When Al2 S1 Se3 Sn2 (space group Fmm2, No. 42) (-1.5% uniaxial deformation along [010]) is calculated with OFR2, the volume is 24.8 Å3/atom. We ran hybrid DFT (HSE06) on aluminum diboride (AlB₂) (space group P6/mmm, No. 191) (+1.2% uniaxial deformation along [112̄0]) and found that its lowest optical-branch frequency at the BZ center (negative for an imaginary mode) is 285.3 cm^-1. We ran r²SCAN+D3(BJ) on Hf1 S5 Se1 Zr2 (space group Cm, No. 8) and found that its average bond length from Se to its 3 closest atoms is 2.681 Å and its average bond length from S to its 3 closest atoms is 2.555 Å. When ditungsten nitride (W₂N) (space group P6₃/mmc, No. 194) is calculated with optB88-vdW, the computed energy band gap is 0.00 eV. When Al1 O6 Sr2 Ti1 (space group Fm3̄m, No. 225) is calculated with DFT (LDA), the volume is 11.0 Å3/atom. When Sn2TeSe4S2 (space group C2) is calculated with rVV10, the lowest optical-branch frequency at the BZ center (negative for an imaginary mode) is 50.61 cm^-1. We ran DFT (LDA) on BaMgBiH (space group P4/nmm) and found that its volume is 24.8 Å3/atom. We ran rVV10 on C2N2 (space group Pbca) (at 4 GPa) and found that its computed lowest direct bandgap is 3.717 eV. We ran DFT-PBEsol on Cu1 Hf1 W1 (space group P4/nmm, No. 129) (remark: without LO-TO splitting) and found that its top zone-centre optical mode is 213 cm^-1. We ran MACE-MPA-0 (machine-learned potential) on P2 Pb1 Rb4 (space group R3̄m, No. 166) and found that its C44 is 6.32 GPa, its ν (Hill average) is 0.301, its longitudinal sound velocity v_l (polycrystalline) is 2.322 km/s, its transverse wave speed c_T in a polycrystalline solid is 1.239 km/s and its Debye temperature from elastic constants is 116.0 K. We ran HSE06+D3 on CdI2-type silicon disulfide (space group P3̄m1, No. 164) (+0.5% uniaxial deformation along [112̄0]) and found that its average transverse strain is -0.088 %. We ran DFT-PBEsol on Li4AgCl5 (space group R3m) (-2% uniaxial strain along [1-100]) and found that its volume is 21.0 Å3/atom.